DFT results

Crystal	Symmetry	Theory	Result
Ni5Ga2Al	I4/mmm	r²SCAN	occupation n_3d per Ni atom 8.9; occupied Ni 3d band center relative to the Fermi level -2.01 eV; occupation n_4s per Ga atom 1.1; occupied Ga 4s band center relative to the Fermi level -7.93 eV; occupation n_4p per Ga atom 2.5; occupied Ga 4p band center relative to the Fermi level -4.87 eV
PaCe<sub>2</sub>K<sub>3</sub>Te<sub>6</sub>	C2/m, No. 12	r2SCAN+rVV10	saturation magnetization 0.10 T; Fermi-level spin polarization 100 %
triclinic Rb2MoBrCl6	P1	r2SCAN+U+rVV10	calculated E<sub>g</sub> 0.55 eV
La4Pt2Ag5	P2/m	r²SCAN	density of states at the Fermi level 0.64 per eV per atom
Dy<sub>2</sub>SmRb<sub>3</sub>S<sub>6</sub>	C2/m, No. 12	r2SCAN+rVV10	electron density-of-states effective mass 1.3 m_0; conduction-band effective DOS at 300 K 3.8e+19 cm⁻³; spacing of the two lowest CBs 0.48 eV; hole effective mass m<sub>p</sub>* 0.92 m_0; hole density-of-states effective mass 1.8 m_0; VB effective density of states at 300 K 5.8e+19 cm⁻³
Sr<sub>3</sub>O<sub>6</sub>As	Cmc2<sub>1</sub>, No. 36	r²SCAN	C11 108 GPa; C12 33.5 GPa; C13 51.3 GPa; C22 82.9 GPa; C23 50.0 GPa; C33 107 GPa
InAcLaN<sub>3</sub>	P2<sub>1</sub>/m, No. 11	r²SCAN	NN In–N separation 2.19 Å; NN La–N separation 2.48 Å; NN Ac–N separation 2.73 Å
YLa<sub>4</sub>S<sub>7</sub>	Cm, No. 8	r2SCAN+rVV10	V<sub>zz</sub> at the Y nucleus -1.44 ×10²¹ V/m²; (V<sub>xx</sub> − V<sub>yy</sub>)/V<sub>zz</sub> at the Y site 0.86